Simulation summary

HSE predicts that the (100) surface plane of AgZn₂BO₄ in #121 (11.8 Å thin film) has an electron affinity χ of 5.22 eV. r²SCAN gives sodium silver phosphide (Na₂AgP) in #63 an a-axis lattice constant of 8.619 angstrom, a cell length b of 7.156 angstrom and a lattice parameter c of 5.566 angstrom. vdW-DF2 predicts that sodium thorium silver selenide (Na₂ThAg₂Se₄) in #12 has a theoretical energy gap of 1.07 eV. evGW@r²SCAN gives Sr₃SeS₂ in #164 a theoretical energy gap of 4.05 eV. LDA gives PrCd₂ intermetallic in #191 a magnetic moment of 0.97 μB/atom. r²SCAN predicts that Mo(Ti) in titanium zinc nitride (Ti₂ZnN) in #194 (1 out of 16) has a DOS near E_F (about ±0.4 eV) of 0.496 states/eV per atom. rVV10 predicts that a 2D form of Ga₄TeSeS₂ in #6 (N = 2 layers) (remark: doubtful) has an IP of 5.29 eV. HSE predicts that a neutral Al vacancy in Ag2AlTe3 in Cc (36-atom cell) has a DOS near E_F (about ±0.4 eV) of 0.441 states/eV per atom.